DFT results

DFT (PBEsol) gives Tl2HSBr (P21/m) (+2% uniaxial strain along [100], other dimensions held) a lowest optical phonon frequency at Γ (imaginary shown as negative) of 25.21 1/cm, an average high-frequency dielectric constant of 6.926 and a directionally averaged long-wavelength refractive index of 2.632.

DFT (r2SCAN) predicts that tetragonal MgZr6Al (P4/mmm) has a formation enthalpy of -0.15 eV atom⁻¹.